DFT results

Compound & Symmetry & Method & Bulk modulus B [GPa] \\
\hline
YRu2GeP & I4mm & PET-OMat-S (machine-learned potential) & 148 \\